First-principles data

SiBr2Cl (No. 12) was studied in G0W0 from r²SCAN (with r²SCAN's spin-orbit coupling added), where its smallest direct bandgap in single-shot GW (G₀W₀) with spin–orbit effects equals 7.23 eV and its computed energy of the minimum direct gap above Eg in G₀W₀ with SO coupling equals 0.00 eV.

Within G0W0 from r²SCAN (with r²SCAN's spin-orbit coupling added), AgZn2AlTe4 (No. 121) is found to have a smallest direct bandgap in single-shot GW (G₀W₀) with spin–orbit effects of 2.10 eV and a computed energy of the minimum direct gap above Eg in G₀W₀ with SO coupling of 0.00 eV.